{"compound": "NiTi (100)", "space_group": "Pnma, orthorhombic", "system": "film thickness 10.2 Å", "method": "SevenNet-l3i5 (machine-learned potential)", "surface energy γ [J m⁻²]": 1.4}
{"compound": "Au2KPSe4", "space_group": "I222, orthorhombic", "system": "Ge atom occupying a P lattice site, 1-in-4 replacement", "method": "r²SCAN", "ΔE_sub [eV]": -0.2}
{"compound": "TiCoSi4", "space_group": "R-3m", "system": "(11-20) surface, 9.0 Å film", "method": "SevenNet-l3i5 (machine-learned potential)", "surface energy γ [J m⁻²]": 1.5}
{"compound": "GeTi3", "space_group": "I4/mmm, tetragonal", "method": "MS-B86bl", "DOS near EF (about ±0.4 eV) [states/eV per atom]": 1.055}
{"compound": "NiPt3 (110)", "space_group": "Pmmm, orthorhombic", "system": "film thickness 6.6 Å", "method": "LDA", "remark": "doubtful: it includes the strain energy of another functional's geometry", "surface energy γ [J m⁻²]": 2.4}
{"compound": "Al8As6PSb", "space_group": "Pmm2, orthorhombic", "system": "Sn atom occupying a Sb lattice site, 1-in-4 replacement", "method": "r²SCAN", "remark": "doubtful", "ΔE_sub [eV]": 1.8}
{"compound": "FeGa3Sc4", "space_group": "P4/mmm, tetragonal", "method": "PBEsol", "mean atomic volume [Å³/atom]": 17}
{"compound": "Pt3Si", "space_group": "C2/m, monoclinic", "system": "In atom occupying a Si lattice site, 1-in-8 replacement", "method": "PET-OMAD-S (machine-learned potential)", "ΔE_sub [eV]": 1.3}
{"compound": "BiOSbSr4", "space_group": "Cmcm, orthorhombic", "method": "PBEsol+D3(BJ)", "remark": "doubtful: it includes the strain energy of another functional's geometry", "formation energy referenced to the I4/mmm phases of Sr4Bi2O and Sr4Sb2O [meV per atom]": 0.953}
{"compound": "PdTa4", "space_group": "P-1, triclinic", "method": "r²SCAN", "mean atomic volume [Å³/atom]": 17}
{"compound": "AgF2Li", "space_group": "P4/mmm, tetragonal", "method": "optB88-vdW", "formation energy referenced to the Fm-3m phases of LiF and AgF [meV per atom]": 211.6}
{"compound": "LiScI4", "space_group": "C2/m", "system": "Te substituting for I (next to 1 Li and 2 Sc), 1 in 24", "method": "DSH", "remark": "doubtful", "computed widest DOS gap near the Fermi level EF [eV]": 2.132}
{"compound": "Ga6P5Sb", "space_group": "P3m1, trigonal", "system": "neutral Sb vacancy, pure-element reservoirs, 48-atom supercell", "method": "MACE-MPA-0 (machine-learned potential)", "defect formation energy [eV]": 0.7}
{"compound": "Co4Rh (0001)", "space_group": "R-3m, rhombohedral", "system": "film thickness 10.1 Å", "method": "r²SCAN", "net spin moment [μB per atom]": 1.6}
{"compound": "C3HfTi2", "space_group": "I4/mmm, tetragonal", "method": "MACE-MPA-0 (machine-learned potential)", "remark": "without LO-TO splitting", "highest phonon wavenumber at q = 0 (without LO–TO splitting) [1/cm]": 663}
{"compound": "C2NY6", "space_group": "C2/m, monoclinic", "system": "neutral C vacancy, pure-element reservoirs, 36-atom supercell", "method": "LDA", "remark": "doubtful: it includes the strain energy of another functional's geometry", "defect formation energy [eV]": 1.5}